First-principles data

- GaAl3P4 [#215], Fe interstitial (Fe_{i}), ordered phase of the alloy: DD-RSH-CAM (remark: this charge state isn't settled) nearest-neighbour Fe–P distance, charge state +2 2.39 Å, nearest-neighbour Fe–P distance, charge state +1 2.37 Å, nearest-neighbour Fe–Al distance, charge state 0 2.51 Å
- monoclinic gallium sesquioxide, Be–Hf complex (Be_{Ga}–Hf_{Ga}), most stable configuration of each charge state: r²SCAN (remark: not checked against measurements) relaxation volume ΔV_rel of the 0 charge state -1.1 Å^3, rate of change of formation energy with (001) in-plane biaxial tensile strain at charge 0 4 meV/%, formation energy change per unit tensile strain under [100] uniaxial stress, defect charge 0 -4 meV/%
- MgZnO2 [#26], Pb on the Mg site (Pb_{Mg}), chemically ordered alloy, growth conditions giving the lowest formation energy, Δμ(Pb) = 0 eV, Δμ(Mg) = -3.45 eV with respect to elemental Pb and Mg: r2SCAN with HSE06 band edges (remark: the host itself is unstable; the chemical potentials are unsure; not checked against measurements) E_form at the VBM (q = +1) -0.88 eV, E_form at the VBM (q = 0) 1.08 eV, formation energy for EF in the middle of the band gap 1.05 eV
- amorphous In-Ga mixed oxide with a molar In-to-Ga ratio of 3:1, O atom (bonded to 3 Ga at 1.85 to 2.06 Å), pristine, quenched model 8: LAK on r2SCAN geometries (remark: such values missed their lab check; a learned potential made the glass) C_Q(¹⁷O) 4.72 MHz
- elementary step SiHI2* → SiI2* + H* on the Si termination of Mo3Si(110) at 4.4 nm⁻² Cl precoverage, in-plane cell area 1.35 nm²: optB88-vdW//rev-vdW-DF2 (remark: not checked against measurements; the layer rearranges into a higher form than its reference, and a lower one may exist) energy of reaction with all species adsorbed separately 0.27 eV
- Si2H6* dissociation to SiH3SiH2* and H* on the Ni/Si-terminated NiSi(111) surface at a preadsorbed PF3 coverage of 2.6 nm⁻², in-plane cell area 1.16 nm²: rev-vdW-DF2 (remark: not checked against measurements) energy of reaction with all species adsorbed separately -1.25 eV
- baddeleyite (zirconium(IV) oxide), Ca–F complex (Ca_{Zr}–F_{O}), most stable configuration of each charge state: r²SCAN (remark: not checked against measurements) relaxation volume for q = -1, EF at the VBM 8.1 Å^3, V_rel (q = -1, EF = CBM) 8.0 Å^3, strain derivative of the defect formation energy, dE_f/dε, for biaxial tension in the (001) plane, q = -1, EF at the VBM -125 meV/%, strain sensitivity of the charged-state formation energy at the VBM, q = -1, uniaxial tensile stress along [100], signed per unit tensile strain -85 meV/%
- A-lanthanum sesquioxide, Ni on the La site (Ni_{La}), total magnetic moment 2 μB for q = -1 and 1 μB for q = -2, metastable configuration at q = -1: HISS + one-dimensional multiphonon theory with HSE06 coupling (remark: it has rearranged away from the named sites; such values missed their lab check badly, and real capture can be far faster) direct multiphonon-emission cross section for conduction-band electron capture at 300 K, q = -1 2.1e-18 cm²
- hydroxylated α-Al2O3(0001), with 15.3 bridging OH per nm², band of the bend of OH bonded to two Al (mixed with the Si-O stretch of O bonded to two Al and Si; the 2nd highest in wavenumber of 3 such; one mode per cell) at the reacting site before the step O-SiMe3* + Al2Me6 → O-Al2Me5* + SiMe4 (earlier: SiMe3(NMe2) binds at O-H and loses NMe2 as HNMe2), 1.4 nm² cell: PBEsol (remark: not checked against measurements) infrared band strength per cell for out-of-plane polarisation 29 km/mol
- gas-phase ion-pair formation e⁻ + CuF(hfac) → Cu(hfac)⁺ + F⁻ + e⁻, hfac: hexafluoroacetylacetonato: B2GP-PLYP-D3(BJ)//ωB97X-D3(BJ) (remark: not checked against measurements) thermodynamic threshold energy at 0 K 9.34 eV
- elemental tantalum (Ta) [#136], diffusion of interstitial Rh: PBEsol on r2SCAN geometries (remark: not checked against measurements; activation energies built on it missed their lab check) migration barrier in all three dimensions 1.29 eV
- bare bixbyite In2O3(111), ligand transfer O* + SOF2 → O-SOF* + F*, which hands F to a top In atom (originally bonded to 5 O), 1.78 nm² cell: r2SCAN+rVV10 (remark: not checked against measurements; a higher saddle may lie on the way) energy of the transition state relative to the isolated reactants -0.15 eV, activation barrier in the reverse direction 0.77 eV